Simulation summary

Within PBE, a two-dimensional structure of Bi2GeTe4 (+4% in-plane biaxial strain) (remark: doubtful) is found to have a work function of 5.45 eV.